Computed values

Cd5 O12 V4 [C2/c], using the V4Mn5O12 cell parameters / r²SCAN / net magnetization: 0.29 μ_B/atom
Fe1 Rh2 Sr2 [Immm] / PBEsol (remark: not the ground state) / net magnetization: 0.66 μ_B/atom